{"compound": "YAuSi", "space_group": "P63mc", "system": "(11-20) surface, 4.3 Å film", "method": "r²SCAN", "mean nearest-neighbour (NN) spacing [Å]": 2.655, "slab thickness between the outermost nuclei [Å]": 2.302, "min. internuclear distance [Å]": 2.525}
{"compound": "Au2Ag3", "space_group": "Immm, No. 71", "system": "(010) surface plane, 8.2 Å film", "method": "r²SCAN", "mean nearest-neighbour (NN) spacing [Å]": 2.866, "slab thickness between the outermost nuclei [Å]": 6.156, "min. internuclear distance [Å]": 2.852}
{"compound": "ordered Ba0.5Ca0.5F", "space_group": "R-3m, No. 166", "system": "(11-20) surface plane, 10.9 Å film", "method": "r²SCAN", "mean nearest-neighbour (NN) spacing [Å]": 2.325, "slab thickness between the outermost nuclei [Å]": 8.654, "min. internuclear distance [Å]": 2.178}
{"compound": "Sc2Ru3Al", "space_group": "Cmmm, No. 65", "system": "(100) surface plane, 4.3 Å film", "method": "r²SCAN", "mean nearest-neighbour (NN) spacing [Å]": 2.542, "slab thickness between the outermost nuclei [Å]": 3.296, "min. internuclear distance [Å]": 2.482}
{"compound": "Na4GaI5", "space_group": "C2/m", "system": "(010) surface, 9.1 Å film", "method": "HSE06", "mean nearest-neighbour (NN) spacing [Å]": 3.096, "slab thickness between the outermost nuclei [Å]": 7.168, "min. internuclear distance [Å]": 3.065}
{"compound": "La2Ni3", "space_group": "Cmce", "system": "(110) surface, 6.6 Å film", "method": "GGA-PBEsol", "mean nearest-neighbour (NN) spacing [Å]": 2.455, "slab thickness between the outermost nuclei [Å]": 5.601, "min. internuclear distance [Å]": 2.293}
{"compound": "GdPd2Si", "space_group": "Pnma, No. 62", "system": "(100) surface plane, 3.7 Å film", "method": "GGA-PBEsol", "mean nearest-neighbour (NN) spacing [Å]": 2.481, "slab thickness between the outermost nuclei [Å]": 2.902, "min. internuclear distance [Å]": 2.403}
{"compound": "TiCo6Si6", "space_group": "P6/mmm, No. 191", "system": "(10-11) surface plane, 3.6 Å film", "method": "r²SCAN", "mean nearest-neighbour (NN) spacing [Å]": 2.275, "slab thickness between the outermost nuclei [Å]": 4.473, "min. internuclear distance [Å]": 2.233}
{"compound": "ErPdGa", "space_group": "Pnma, No. 62", "system": "(001) surface plane, 3.8 Å film", "method": "GGA-PBEsol", "mean nearest-neighbour (NN) spacing [Å]": 2.578, "slab thickness between the outermost nuclei [Å]": 2.800, "min. internuclear distance [Å]": 2.507}
{"compound": "cadmium diarsenide (CdAs2)", "space_group": "P41212, No. 92", "system": "(100) surface plane, 8.4 Å film", "method": "HSE06", "mean nearest-neighbour (NN) spacing [Å]": 2.473, "slab thickness between the outermost nuclei [Å]": 7.969, "min. internuclear distance [Å]": 2.261}
{"compound": "Pd5Au7", "system": "(100) film, about 13 Å thick ({10-12} on the underlying hexagonal axes), with Cd for the outermost Au", "method": "GGA-PBEsol", "mean nearest-neighbour (NN) spacing [Å]": 2.785, "z_max − z_min of the atomic positions [Å]": 11.23, "substituent–host NN distance in the slab [Å]": 2.804}
{"compound": "Li2BaSiTe4", "space_group": "I-42m, No. 121", "system": "(100) surface plane, 11.2 Å film", "method": "HSE06", "mean nearest-neighbour (NN) spacing [Å]": 2.703, "slab thickness between the outermost nuclei [Å]": 10.73, "min. internuclear distance [Å]": 2.491}